| formula | symmetry | system | functional | remark | Eb to the dislocation (Eb > 0 attractive), EF − E_VBM = 0.45 eV [eV] | Eb to the dislocation (Eb > 0 attractive), EF − E_VBM = 1.19 eV [eV] |
|---|---|---|---|---|---|---|
| GaAs | F-43m | Se on As's site at the Ga core of the 90° Shockley partial, Burgers vector 1/6⟨112⟩, line along ⟨110⟩, glide plane (111), core structure: glide set, with the double-period reconstruction, one defect per 16.0 Å of line | HSE06 on r²SCAN geometries | the same calculation in r2SCAN missed its lab check in Si; includes the potential of a charged line, which depends on the cell | 0.57 | 0.57 |